First-principles data

Within r²SCAN molecular dynamics, the recoil ejection of HfF from the surface of initially bare monoclinic HfO2(-111), then modified (O replaced by 2 F: 0.8 per nm²) (kick along the outward normal to the group HfF as a whole with ligands that it shared with its neighbours, which has 6 Hf-O and 2 F-Hf bonds to the surface and whose Hf lies 1.59 Å below the highest atom, 1.31 nm² cell at 0 K, one trajectory after a recoil of 22.75 eV, the departing fragment being the kicked atoms with any ligands that hung on them, less any that have broken away) (remark: may be off, as the trajectory didn't conserve energy well) is found to have a force opposing the fragment's departure at 101.75 fs of 3.57 eV/Å, a force opposing the fragment's departure at 127.65 fs of 0.74 eV/Å, a force opposing the fragment's departure at 153.57 fs of 2.34 eV/Å, a force opposing the fragment's departure at 183.97 fs of -0.25 eV/Å, a force opposing the fragment's departure at 218.18 fs of -1.67 eV/Å and a force opposing the fragment's departure at 256.99 fs of -0.79 eV/Å.